DFT results

## thallous dihydrogen phosphate (TlH2PO4) (space group P-1)
r2SCAN results
mean Bader charge (Tl): 0.85 e
mean Bader charge (H): 0.67 e
mean Bader charge (P): 3.87 e
mean Bader charge (O): -1.51 e